First-principles data

r2SCAN, with independent particles predicts that Ca₂CdAs₂ (Cmc2₁) (gap: own) has a maximum principal long-wavelength index of refraction of 3.18 and a single-oscillator energy E0 of 3.4 eV.